At the r2SCAN level, cubic TiN [Fm-3m, No. 225] (under equibiaxial tensile strain in the (110) plane, relaxed along the normal) (remark: run without spin, though a magnetic state lies lower at the highest stress; past the first instability in r2SCAN) shows a length of the most stretched Ti–N bond at 10% biaxial strain of 2.327 angstrom, a length of the most stretched Ti–N bond at 12% biaxial strain of 2.370 angstrom, a length of the most stretched Ti–N bond at 14% biaxial strain of 2.412 angstrom, a length of the most stretched Ti–N bond at 16% biaxial strain of 2.454 angstrom, a length of the most stretched Ti–N bond at 18% biaxial strain of 2.497 angstrom and a length of the most stretched Ti–N bond at 20% biaxial strain of 2.539 angstrom.